Q: What does HSE06 give for AlRh₂Mo in P4/mmm, tetragonal?
A: The calculated band gap Eg is 0.0 eV.

Q: What does r2SCAN give for a (100) film of MgYAl4 (about 9 Å thick ({11-20} on the underlying hexagonal axes), with Zn for the outermost Mg)?
A: The calculated band gap Eg is 0.0 eV.